First-principles data

r2SCAN+rVV10 gives the As2Se3 (401) surface [No. 12] a γ_surf of 0.2 J m⁻².

DFT-r2SCAN gives the CaGaC3 (010) surface [No. 47] (remark: perhaps lowered by a distortion) a γ_surf of 0.7 J m⁻².

DFT-PBEsol predicts that the Mo6IrSi (201) surface [No. 200] has a γ_surf of 3.1 J m⁻².

DFT-r2SCAN gives the Ta2WTc (110) surface [No. 225] a γ_surf of 3.2 J m⁻².